{"compound": "orthorhombic MgSiN2", "space_group": "Pna21", "method": "diffusion Monte Carlo on cohesion (with LDA's fixed nodes, against r2SCAN)", "cohesive energy correction ΔE_coh from diffusion quantum Monte Carlo [eV atom⁻¹]": 0.00}